Computed values

Crystal, System, Method, Remark, Result
"SiH2(NHtBu)2 adsorbed on hydroxylated rutile SnO2(110), with 4.7 terminal OH and 4.7 bridging OH per nm²", "coverage 0.58 × 10¹⁴ cm⁻², molecular state", r2SCAN+rVV10, "at best metastable, as a reacted form is lower in r2SCAN+rVV10", "shortest hydrogen bond (O-H···N, from the surface's H to the acceptor) 1.84 Å; largest change in Si-N bond length on adsorption 0.029 Å; largest change in C-N bond length on adsorption 0.023 Å; largest change in N-H bond length on adsorption 0.014 Å"
bare monoclinic ZrO2(-111), "reaction SiCl3* → SiCl2* + Cl* (further dissociation; following Si2Cl6 → SiCl3* + SiCl3*; the grafted Si is bonded to one O of the surface; SiCl3 = trichlorosilyl), 1.33 nm² cell", ωB97M-V//r2SCAN+rVV10, not checked against measurements; the saddle covers only part of the step, activation barrier 0.79 eV; reverse barrier 1.01 eV